At the DFT-HSE06 level, trigonal Si4CGe3 (space group P3m1) shows a calculated band-gap energy of 0.00 eV.

At the WC level, the (110) surface of antifluorite Li2S (space group Fm-3m) (16.0 Å film) shows an E_vac − E_CBM of 1.98 eV.

At the HSE12s level, a (110) slab of orthorhombic BaCuGa2 (space group Cmcm) (7.8 Å film) shows an E_vac − EF of 3.91 eV.

According to DFT-HSE06, the (001) surface of AuAl8 (space group I4/mmm) (4.0 Å film) has a calculated band-gap energy of 0.00 eV.